{"formula": "InN (indium nitride)", "sg": "Pm-3n, no. 223", "xc": "HSE06", "calculated E_g^dir [eV]": 0.95, "observed": "InN (P63mc): band gap = 0.7 eV (300 K, direct)"}